Computed values

Formula & Space group & Case & Method & Remark & ¹³⁹La isotropic hyperfine coupling constant [MHz] & ¹³⁹La dipolar hyperfine term A$_{dip}$ (A∥ = A$_{iso}$ + 2A_dip) [MHz] \\
\hline
hexagonal La$_2$O$_3$ & P$\bar{3}$m1, trigonal & $\mathrm{V_{La}}$–$\mathrm{Hf_{La}}$ pair, charge -3, spin 1/2, about C1 symmetry, nucleus: La with 7 O at 2.32 to 2.76 Å, 6.77 Å from the atom with the most spin & DD-PBE0 on HSE06 geometries & not fully relaxed; probably depends on the cell's size; the isotropic part lacks core polarization & 22.0 & -0.38 \\